TaNbO5 (space group Pm), -1% uniaxial strain along [100] | rev-vdW-DF2 (remark: doubtful) | CBM effective mass 0.53 m0